{"compound": "Li1 Lu1 O8 W2", "space_group": "C2/c, No. 15", "method": "HSE", "magnetic moment per atom [μ_B/atom]": 0.0}